{"formula": "AlAg", "sg": "C2/m", "case": "under biaxial strain of +0.5% in the (100) plane", "xc": "PET-MAD-S 1.6 (machine-learned potential)", "energy relative to the unstrained cell [meV/atom]": 0.280, "mean in-plane stress, positive in tension [GPa]": 0.543}